Calculated properties

## YAg2SnS4 (P2/m)
DFT-r2SCAN results
shear modulus: 23.4 GPa
Young's modulus: 63.4 GPa
Poisson ratio: 0.35
density: 5.45 g/cm³
hydrostatic bulk modulus: 70.2 GPa
universal anisotropy index: 0.62

## B1 O6 V3 (Pnma, no. 62)
r2SCAN+U results
shear modulus: 102 GPa
Young's modulus: 262 GPa
Poisson ratio: 0.28
density: 4.46 g/cm³
hydrostatic bulk modulus: 199 GPa
universal anisotropy index: 0.08